With r²SCAN+rVV10, we obtain for rhombohedral LAO in No. 167 a theoretical density of 6.57 g cm⁻³, a ΔE vs. competing phases of -104 meV atom⁻¹ and an E_coh per atom of 7.00 eV per atom. Experimentally, it has a density of 6.51 g/cm³ (rhombohedral perovskite).
Calculations on lithium calcium bismuth selenide (LiCaBiSe3) in No. 8 with r²SCAN+rVV10 yield a total magnetic moment per atom of 0.00 Bohr magnetons per atom.
With r2SCAN, we obtain for zircon-type LuPO4 in I41/amd an effective mass of electrons of 0.48 mₑ.
Calculations on TmNiPdSn intermetallic in No. 216 with a learned potential, quasi-harmonic to first order, on a structure that the potential relaxed and DFT didn't yield a direction-averaged linear CTE at 300 K (MLIP) of 19.3 ppm/°C, a thermodynamic Grüneisen parameter at 300 K computed with a machine-learned interatomic potential of 3.13, a thermal pressure coefficient at 300 K from a machine-learning potential of 7.26 MPa/K, an α_a(300 K) from a machine-learned interatomic potential of 19.3 ppm/°C, a coefficient of thermal expansion in the b direction at 300 K calculated with a machine learning interatomic potential of 19.3 ppm/°C and a coefficient of linear thermal expansion parallel to c at 300 K (machine learning force field) of 19.3 ppm/°C.
With r2SCAN, we obtain for rhombohedral CsGeCl3 in R3m (temperature: 300, carriers: holes, doping: 18) a hole drift mobility along the second-best axis at T = 300 K from AMSET of 35 cm²/(V s), a fraction of hole scattering due to polar phonons in the pure crystal at 300 K of 95 %, a hole mobility at p = 10¹⁸ cm⁻³ and 300 K (AMSET) of 62 cm²/(V s), an AMSET-calculated conductivity σ at p = 10¹⁸ cm⁻³ and 300 K of 10 S/cm, a deformation potential constant for holes of 5.1 eV and an ε_∞ (AMSET input) of 3.9.
Calculations on yttrium nickel copper silicide (Y4NiCu3Si4) in No. 187 with PBEsol yield a cell volume per atom of 17.9 Å³ per atom.
Calculations on WMo2Se2S4 in P3m1 with r²SCAN+D4 yield a heat of formation of -0.86 eV per atom.
Calculations on strontium zinc nitride (SrZn2N2) in No. 164 with r2SCAN yield a static dielectric constant of 20.6.
Calculations on ordered As2Te1.5S1.5 in No. 7 with r²SCAN+rVV10 yield a frequency of the softest optical mode at the Brillouin-zone center of 23 cm⁻¹ and a highest Γ-point phonon frequency including LO–TO splitting of 368 cm⁻¹.
With phonons alone in PBEsol, at 300 K, we obtain for Lu2Os intermetallic in No. 139 an electron mean free path λ (300 K) of 21.3 nm.
Calculations on Cs4ZnGe3Cl12 in R3m with r²SCAN+rVV10 yield a heat of formation of -1.65 eV per atom.
With GW (G0W0 from r²SCAN), we obtain for layered lithium niobite (start: r²SCAN) a calculated band gap of 2.43 eV.
With r²SCAN+rVV10, we obtain for Pt6HgIn5 in Imm2 a heat of formation of -0.51 eV per atom.
Calculations on strontium cadmium oxide (SrCd2O3) in No. 160 with r2SCAN yield a cell volume per atom of 15.5 Å³ per atom.
Calculations on NaLi3I4 in P3m1 with r²SCAN+rVV10 yield a cell volume per atom of 32.8 Å³ per atom.
Calculations on LaAuBi2 intermetallic in No. 129 with r²SCAN+rVV10, from the Fermi surface yield a mean plasma frequency of 4.35 eV.
Calculations on arsenic trifluoride in No. 33 with r2SCAN yield a static dielectric constant of 3.6. As measured, it has a static permittivity of 5.7 (solid, below -6 C).
Calculations on K2GeBr6 in Fm-3m with an independent-particle absorption spectrum (r²SCAN, shifted to HSE06's gap) yield a photon energy at α = 1 × 10⁴ cm⁻¹ of 2.28 eV, an IPA optical dielectric constant of 3.65, a variation of the optical absorption onset with polarisation of 0.00 eV and a calculated offset of the absorption edge above E_g of 0.65 eV.
Calculations on MgZrNi2Bi2 intermetallic in No. 122 (temperature: 300, doping: 20) with a constant relaxation time in r²SCAN with spin-orbit coupling yield a Seebeck coefficient at 300 K and an electron concentration of 10²⁰ cm⁻³ in the constant relaxation time approximation of -209 uV/K and a thermopower at 300 K for hole doping of 10²⁰ cm⁻³ within the constant scattering time approximation of 91 uV/K.
Calculations on ThFe3Co2 in P6/mmm with PBE yield a heat of formation of -0.09 eV per atom.
With r²SCAN, harmonic, we obtain for fluorite-type CuAl2 in Fm-3m (element: Al) a softest optical mode frequency at the Γ point (r2SCAN, negative for an unstable mode) of 269 cm⁻¹, a r2SCAN maximum zone-center phonon frequency without the nonanalytic correction of 291 cm⁻¹, a minimum r2SCAN phonon frequency at cell-doubling zone-boundary points (negative if imaginary) of 113 cm⁻¹, a largest imaginary phonon frequency (r2SCAN, given as negative, 0 if none) of 0 cm⁻¹, an upper limit of the r2SCAN phonon spectrum of 333 cm⁻¹ and an average phonon frequency (r2SCAN) of 232 cm⁻¹.
Calculations on Th2Si(P2O7)3 in No. 11 with PBE0 yield a cell volume per atom of 15.5 Å³ per atom.
Calculations on PtTeSe in No. 156 with PBEsol yield a logarithmically averaged phonon energy ħω_log of 13.5 meV and a twice the first moment of the Eliashberg function α²F(ω) of 74 meV².
With r2SCAN, we obtain for ZrCu5 in F-43m a spectrally averaged (700–1350 nm) volume-normalised absorption of a small nanosphere in water of 4.2 μm² per μm³ and a spectrally averaged (400–700 nm) volume-normalised absorption of a small nanosphere in water of 16.3 μm² per μm³.